Computed values

CH3 adsorbed on Mo(110) precovered with 1.1 PhMe per nm², 1.75 nm² cell by r2SCAN+rVV10//rev-vdW-DF2 (remark: the same calculation in rev-vdW-DF2 missed its lab check on clean surfaces; the clean surface's cell may differ in width) -> change in adsorption energy from the clean surface (positive if weaker) 0.03 eV
Rh(Me-amd)(CO)2 adsorbed on Rh(111) precovered with 1.9 Me-amd per nm², 1.57 nm² cell, Me-amd: N,N'-dimethylacetamidinate by rev-vdW-DF2 (remark: this method missed its lab check on clean surfaces; a ligand is bound by another atom than usual; it binds differently on the clean surface) -> change in adsorption energy from the clean surface (positive if weaker) 0.20 eV
NO on the Ru(0001) surface at a cod precoverage of 1.3 molecules nm⁻², 1.59 nm² cell, cod: 1,5-cyclooctadiene by optB88-vdW//rev-vdW-DF2 (remark: the same calculation in rev-vdW-DF2 missed its lab check on clean surfaces; the clean surface's cell may differ in width) -> change in adsorption energy from the clean surface (positive if weaker) -0.16 eV
OH adsorbed on Ir(211) precovered with 1.6 hfac per nm², 1.82 nm² cell, hfac: hexafluoroacetylacetonate by r2SCAN+rVV10//rev-vdW-DF2 (remark: the same calculation in rev-vdW-DF2 missed its lab check on clean surfaces; the clean surface's cell may differ in width) -> change in adsorption energy from the clean surface (positive if weaker) 0.05 eV